First-principles data

the gas-phase reaction RuO4 + Si(CH3)(OSiH3)3 → RuO3(OSi(OSiH3)3)(CH3) (second reactant: a molecular model of a methyl; surface modeled: a low-k organosilicate) was studied in ωB97X-D3(BJ), where its Hirshfeld charge on the Ru in the first reactant equals 1.07 e, its Si-C distance (reacting bond in the second reactant) equals 1.84 Å, its Si-C Mayer bond order (reacting bond in the second reactant) equals 1.22 and its Hirshfeld charge on the Si at the reaction site in the second reactant equals 0.57 e.

the oxidative addition (OA) reaction between gaseous Ru(dmbd)(CO)2 and CH4 that produces gaseous RuH(dmbd)(CH3)(CO)2 (dmbd: 2,3-dimethylbutadiene) was studied in ωB97X-D3(BJ), where its Hirshfeld charge on the Ru in the first reactant equals 0.30 e, its C-H distance (reacting bond in the second reactant) equals 1.10 Å, its C-H Mayer bond order (reacting bond in the second reactant) equals 1.00 and its Hirshfeld charge on the C in the second reactant equals -0.17 e.

Within ωB97X-V, the formation of RuH(C6H6)(OH) from Ru(C6H6) and H2O by gas-phase oxidative addition is found to have a Hirshfeld charge on the Ru in the first reactant of 0.20 e.

Within ωB97X-D3(BJ), the gas-phase oxygen transfer Ru(C2H5)Cp(CO) + N2O → RuO(C2H5)Cp(CO) + N2 is found to have a Hirshfeld charge on the Ru in the first reactant of 0.29 e, a N-O distance (reacting bond in the second reactant) of 1.18 Å, a N-O Mayer bond order (reacting bond in the second reactant) of 1.74 and a Hirshfeld charge on the N at the reaction site in the second reactant of 0.22 e.

the formation of RuH(SiHCl2)(CO)3 from Ru(CO)3 and SiH2Cl2 by gas-phase oxidative addition was studied in ωB97X-D3(BJ), where its Hirshfeld charge on the Ru in the first reactant equals 0.20 e, its Si-H distance (reacting bond in the second reactant) equals 1.47 Å, its Si-H Mayer bond order (reacting bond in the second reactant) equals 0.94 and its Hirshfeld charge on the Si in the second reactant equals 0.35 e.

Within ωB97X-D3(BJ), the gas-phase reaction RuO4 + HOSiH2OSiH2OH → RuO3(OSiH2OSiH2OH)(OH) (second reactant: a molecular model of a pair of neighbouring silanols; surface modeled: silica) is found to have a Hirshfeld charge on the Ru in the first reactant of 1.07 e, a H-O distance (reacting bond in the second reactant) of 0.97 Å and a H-O Mayer bond order (reacting bond in the second reactant) of 0.93.

Within ωB97X-V, the gas-phase oxidative addition Ru(cymene) + HI → RuH(cymene)I (cymene: p-cymene) is found to have a Hirshfeld charge on the Ru in the first reactant of 0.19 e.

the gas-phase reaction Ru(chd)(CO)2 + Si(OH)(NH2)3 → RuH(OSi(NH2)3)(chd)(CO)2 (second reactant: a molecular model of a silanol on nitride; surface modeled: silicon nitride; chd: 1,3-cyclohexadiene) was studied in ωB97X-D3(BJ), where its Hirshfeld charge on the Ru in the first reactant equals 0.30 e, its H-O distance (reacting bond in the second reactant) equals 0.96 Å and its H-O Mayer bond order (reacting bond in the second reactant) equals 0.94.